DFT results

When bcc elemental iron (↑↑↓ spin order) is calculated with LDA, the magnetization M is 0.7 Bohr magnetons per atom. In experiments on Fe (Im-3m), the saturation moment per atom is 2.22 μB (from saturation magnetisation).
When Ruddlesden–Popper SRO327 (I4/mmm, tetragonal) is calculated with AM05, the magnetization M is 0.2 Bohr magnetons per atom.